Calculated properties

PBE run on Ga4BiSb3 (gallium bismuth antimonide) in I-42m finished: volume per atom = 30.8 Å³ per atom
r2SCAN+rVV10 run on Bi2MnO3F3 in P-1 finished: volume per atom = 13.4 Å³ per atom
r2SCAN run on intermetallic Mn4PdZn in P4/mmm finished: volume per atom = 14.5 Å³ per atom
r2SCAN run on RbKSrWO5 in Ama2 finished: volume per atom = 18.2 Å³ per atom